DFT results

tetragonal La₂AuGe (P4/mmm, no. 123), neutral Au self-interstitial (Auᵢ), 32 atoms/cell / GGA-PBEsol / D(E) averaged from about 0.4 eV below to about 0.4 eV above EF 0.805 states/eV per atom
Pt5S5Se3Te2 (P3m1), Bi substituting for Se (site 1 of 3), 1 in 9 / rVV10 / D(E) averaged from about 0.4 eV below to about 0.4 eV above EF 0.350 states/eV per atom